{"formula": "CH2OH* dissociation into CH2* and OH* on Ir(100)", "xc": "harmonic transition-state theory on r2SCAN+rVV10//rev-vdW-DF2", "remark": "the same calculation in rev-vdW-DF2 missed its lab check on barriers", "log10 k_fwd (s⁻¹) at 200 °C": 7.0, "log10 k_fwd (s⁻¹) at 300 °C": 8.0, "log10 k_fwd (s⁻¹) at 400 °C": 8.8, "log10 of the backward rate constant in site⁻¹ s⁻¹ at 300 °C and unit coverages": 1.3}
{"formula": "elementary step CH3CH(CH3)OH* ⟶ CH3CH(CH2)OH* + H* on a Rh(111) surface precovered with hexafluoroacetylacetonate at 1.3 nm⁻²", "case": "1.57 nm² cell, hfac: hexafluoroacetylacetonate", "xc": "harmonic transition-state theory on RPBE//rev-vdW-DF2", "remark": "may be too fast, as any rise to the separated fragments isn't counted", "log10 k_fwd (s⁻¹) at 200 °C": 5.8, "log10 k_fwd (s⁻¹) at 300 °C": 7.0, "log10 k_fwd (s⁻¹) at 400 °C": 7.9}